First-principles data

HSE predicts that a (11-20)-oriented surface of YTlGeBr₆ (P312) (3.6 Å slab) (remark: doubtful: the cell's symmetry or starting geometry may have kept it from a lower structure) has a calculated band-gap energy of 3.6 eV. PBEsol+D3 gives a (010)-oriented surface of Na₄TlI₅ (Immm) (13.2 Å slab) a CBM depth below vacuum of 2.0 eV. vdW-DF-cx gives a V_Ta⁰ center (site 1 of 3) in Ta₃W₃Mo (Cm) (supercell of 28 atoms) a D(E) averaged from about 0.4 eV below to about 0.4 eV above EF of 0.677 states/eV per atom. PET-OMat-S (machine-learned potential) gives a (001)-oriented surface of Ti₂TaCo₃ (Imma) (17.6 Å slab) a surface energy per unit area of 2.0 J m⁻². r²SCAN predicts that a Co_Ru center (14-fold site) in Ru₃AuAl₄ (Pmmm) (on 1 of 12 sublattice sites) has a D(E) averaged from about 0.4 eV below to about 0.4 eV above EF of 0.208 states/eV per atom. HSE gives a (110)-oriented surface of Pd₂AuCu₃ (P4/mmm) (6.4 Å slab) a D(E) averaged from about 0.2 eV below to about 0.2 eV above EF of 0.207 states/eV per atom. HSE predicts that a (11-20)-oriented surface of ZnHfN₂ (P3m1) (9.7 Å slab) has a mean NN distance of 1.970 angstrom, a slab thickness d between the centres of the outermost atoms of 8.470 angstrom and a minimum nearest-neighbour distance of 1.849 angstrom. DFT-LDA predicts that a (001)-oriented surface of NaCrF₆ (Fm-3m) (8.1 Å slab) (remark: doubtful: it includes the strain energy of another functional's geometry) has a surface energy per unit area of 0.1 J m⁻². HSE gives an Ag_In center (5-fold site) in ordered BaMg₂In₁.₅Ga₀.₅ (C222) (on 1 of 9 sublattice sites) a D(E) averaged from about 0.4 eV below to about 0.4 eV above EF of 0.506 states/eV per atom. rev-vdW-DF2 gives Ga₆P₂As₃Sb (Pmm2) a calculated energy gap between occupied and unoccupied states of 0.136 eV. SOGGA predicts that In₅Ga₂Te₅Se₂ (P1) has a D(E) averaged from about 0.4 eV below to about 0.4 eV above EF of 0.412 states/eV per atom. r2SCAN+SOC predicts that the (110) surface of MgNb2Ir3 (P4/mmm) (6.2 Å film) (remark: doubtful: it includes the strain energy of another functional's geometry) has a surface energy per unit area of 2.3 J m⁻². vdW-DF-cx gives a (100)-oriented surface of Ti₆O (Cmmm) (8.8 Å slab) a work function of 3.7 eV. vdW-DF-C09 predicts that a (110)-oriented surface of TaMnCo₂ (Fm-3m) (4.2 Å slab) (remark: doubtful: it includes the strain energy of another functional's geometry) has a surface energy per unit area of 3.0 J m⁻². HSE gives a (110)-oriented surface of rhodium dioxide (RhO₂) (Pa-3) (10.2 Å slab) a D(E) averaged from about 0.2 eV below to about 0.2 eV above EF of 0.514 states/eV per atom. PBEsol+DMFT gives NiRh₃Ag₂Cu₆ (I4mm) a long-time d-shell moment in the paramagnet (maximum over sites) of 0.452 μ_B, a maximum equal-time d-shell moment of 1.216 μ_B and a mass enhancement m*/m of 1.397. r²SCAN predicts that a neutral As vacancy (8-fold site) in Hf2GeAs3 (P-4m2) (24-atom cell) has a D(E) averaged from about 0.4 eV below to about 0.4 eV above EF of 0.348 states/eV per atom. r²SCAN predicts that the (11-20) surface of InAu2Sb (R-3m) (4.2 Å film) (remark: doubtful) has a D(E) averaged from about 0.2 eV below to about 0.2 eV above EF of 0.256 states/eV per atom. PET-OMat-S (machine-learned potential) predicts that an Al_Fe center (next to 5 Co and 3 Fe) in Fe₅Co₃ (R-3m) (on 1 of 20 sublattice sites) has a substitution energy E_sub of -1.0 eV. optB88-vdW predicts that a Te_Nb⁰ center in 2H-niobium ditelluride (P6₃/mmc) (supercell of 24 atoms, under tellurium-rich conditions) (remark: doubtful: it includes the strain energy of another functional's geometry) has a formation enthalpy of 2.0 eV. r²SCAN predicts that the (10-11) surface of La6Al7 (R-3m) (5.0 Å film) has a work function of 2.7 eV. HSE gives a (10-10) film of Ca₂Pd₄InSn (with a thickness of about 8 Å) a D(E) averaged from about 0.2 eV below to about 0.2 eV above EF of 0.397 states/eV per atom. GGA-PBEsol predicts that LiAg3ZrSe4 (P-43m) has a mean atomic volume of 25 Å³/atom. evGW0@r2SCAN gives a S_Br center in NbBr₂I₂ (Immm) (on 1 of 12 sublattice sites) a calculated widest DOS gap near the Fermi level EF of 1.595 eV and a calculated energy gap between occupied and unoccupied states of 1.595 eV. HSE predicts that the (010) surface of MnP-type IrSi (Pnma) (9.7 Å film) (remark: doubtful: it includes the strain energy of another functional's geometry) has a surface energy per unit area of 2.1 J m⁻². GGA-PBEsol gives VCr3Ru4 (Im-3m) a net spin moment of 0.8 μ_B/atom. HSE predicts that a (100)-oriented surface of ZrMn₂B₂ (I4/mmm) (11.8 Å slab) has a D(E) averaged from about 0.2 eV below to about 0.2 eV above EF of 0.321 states/eV per atom, a spin polarization P close to the Fermi level of 1.85 % and a maximum atom-resolved spin moment of 3.932 μ_B. GAM gives a (010)-oriented surface of silver antimony telluride (AgSbTe₂) (C2/m) (6.5 Å slab) a work function of 4.6 eV. GGA-PBEsol predicts that the (110) surface of In2SeS (Pmn21) (7.6 Å film) has an E_vac − E_VBM of 5.6 eV. r²SCAN gives AgCuAl4 (P3m1) (remark: doubtful) a D(E) averaged from about 0.2 eV below to about 0.2 eV above EF of 0.334 states/eV per atom. optB88-vdW gives a sheet of InRhF₆ (C2/m) (1L nanosheet) a directionally averaged hole effective mass (harmonic mean) of 4.674 mₑ. rev-vdW-DF2 gives a Cl_Se center (site 2 of 2) in ordered PbS₀.₁₂₅Se₀.₇₅Te₀.₁₂₅ (Cmmm) (on 1 of 12 sublattice sites) (remark: doubtful: it includes the strain energy of another functional's geometry) a substitution energy E_sub of -0.4 eV.